| crystal | space group | case | functional | remark | result | experiment |
|---|---|---|---|---|---|---|
| hexagonal CdTe | - | biaxially strained by +3% in the (0001) plane | DFT (PBE) | - | lowest ω_opt(Γ) (< 0 if imaginary) 28.15 1/cm | - |
| ScGaN2 | P3m1 | +2% biaxial strain in the (11-20) plane | PET-OMAD-S (machine-learned potential) | - | E_strained − E_unstrained 7.927 meV per atom; average of the two in-plane principal stresses (tension taken as positive) 4.977 GPa | - |
| zinc-blende AlP | F-43m, No. 216 | same cell size and shape as GaP | PBE+SOC | - | conduction-band effective mass 0.33 mₑ | - |
| MgZnGeSb2 | P-6m2, No. 187 | - | WC | - | volume per atom 26.4 Å^3/atom | - |
| TiC | Fm-3m, No. 225 | same cell size and shape as TiN | DFT (PBEsol) | - | avg. NN distance rNN 2.103 Å; mean distance d_avg of the 6 nearest atoms from the C site 2.103 Å | - |
| NiBr2 | - | sheet, +2% uniaxial strain in its plane, at right angles to a shortest lattice vector, other dimensions held | DFT (PBEsol) | - | avg. NN distance rNN 2.501 Å; distance between the outermost atomic planes 2.736 Å; minimum first-shell distance around Ni 2.501 Å; distance from Ni to its farthest first-shell neighbor 2.521 Å | - |
| cubic WO3 | - | ε_[110] = -2%, uniaxial | MACE-MPA-0 (machine-learned potential) | - | lowest ω_opt(Γ) (< 0 if imaginary) -110.9 1/cm | - |
| BaCaV2O7 | Immm, No. 71 | - | DFT (r2SCAN) | - | largest local spin magnetic moment μ_spin 0.000 μ_B | - |
| Cu3SbSe4 | R3m, No. 160 | P = 3 GPa | DFT (PBE) | - | lattice parameter a 3.910 Å; lattice constant c 40.56 Å; mass density 5.829 g cm⁻³; avg. NN distance rNN 2.400 Å; minimum first-shell distance around Se 2.324 Å; distance from Se to its farthest first-shell neighbor 2.403 Å | Cu3SbSe4 (I-42m) at ambient pressure: density = 6 g/cm³ (298 K, pycnometric) |
| Sc3In2N5 | I4/mmm, No. 139 | - | DFT (PBE) | - | volume per atom 12.1 Å^3/atom | - |
| NbTa | Cmmm, No. 65 | - | DFT (PBE) | - | volume per atom 18.2 Å^3/atom | - |
| TiVTe4 | - | freestanding sheet | DFT (PBE) | doubtful: it includes the strain energy of another functional's geometry | formation enthalpy -0.48 eV per atom | - |
| Co6PtNi | P-6m2 | -1% uniaxial strain along [11-20] | BLYP | - | magnetic moment per atom 1.35 μB per atom | - |
| MgCd2ZnTe4 | P3m1, No. 156 | - | DFT (LDA) | - | formation enthalpy -0.47 eV per atom | - |
| Ni8SiGe7 | Pm, No. 6 | - | DFT (PBEsol) | - | formation enthalpy -0.40 eV per atom | - |
| Mg2CdAsP | Pmm2, No. 25 | - | DFT (PBE) | doubtful: the average over energy may be far from the value at the Fermi level itself, and can even change the other way | density of states N(E) averaged over approximately EF ± 0.4 eV 0.129 states/eV per atom | - |